Calculated properties

Compound & System & Method & Bader charge on the reacting N atom in the transition state [e] \\
\hline
clean (100) surface of TiN & reaction BuCCH → C6H10* (in which its C bonds to the surface's N; BuCCH = 1-hexyne), 1.16 nm² supercell & r²SCAN+rVV10 & -1.56 \\